{"compound": "Ga₂AlBAs₄", "space_group": "P4̄2m", "system": "neutral arsenic-site vacancy (V(As)), 64-atom simulation cell, with respect to the elemental phases", "method": "r²SCAN+SOC", "remark": "doubtful: it includes the strain energy of another functional's geometry", "formation energy [eV]": 2.97}
{"compound": "La2Pd6Al", "space_group": "R-3m", "system": "(10-11) surface, 9.6 Å film", "method": "r2SCAN", "work function [eV]": 3.72}